Calculated properties

DFT-r2SCAN predicts that Na on Hf's site in monoclinic HfO2 [P21/c] (charge -3) (remark: such values missed their lab check) has an initial-state O 1s binding-energy shift from the perfect crystal (one atom 2.2 Å from the defect's centre, the lower in value of 2 sorts there) of -1.42 eV, an initial-state O 1s binding-energy shift from the perfect crystal (one atom 2.2 Å from the defect's centre, the higher in value of 2 sorts there) of -1.35 eV, an initial-state O 1s binding-energy shift from the perfect crystal (mean over 2 atoms 2.3 Å from the defect's centre) of -1.21 eV, an initial-state O 1s binding-energy shift from the perfect crystal (mean over 2 atoms 2.4 Å from the defect's centre, the lower in value of 2 sorts there) of -1.21 eV, an initial-state O 1s binding-energy shift from the perfect crystal (one atom 2.4 Å from the defect's centre, the higher in value of 2 sorts there) of -1.02 eV and an initial-state O 1s binding-energy shift from the perfect crystal (one atom 3.6 Å from the defect's centre) of -0.61 eV. DFT-r2SCAN predicts that interstitial Li in α-quartz SiO2 [P3221] (charge +1) (remark: such values missed their lab check) has an initial-state O 1s binding-energy shift from the perfect crystal (mean over 4 atoms 2.0 Å from the defect's centre) of 1.53 eV, an initial-state O 1s binding-energy shift from the perfect crystal (mean over 2 atoms 3.0 Å from the defect's centre) of 0.95 eV and an initial-state O 1s binding-energy shift from the perfect crystal (mean over 3 atoms 3.4 Å from the defect's centre) of 0.86 eV.